Simulation summary

Hf$_2$SnSiO$_8$ [I$\bar{4}$m2, #119]; r²SCAN (remark: doubtful: the cell and its end members may not have kept one structure); alloy formation enthalpy from the I41/amd parent compounds HfSiO$_4$ and HfSnO$_4$ 35.45 meV atom⁻¹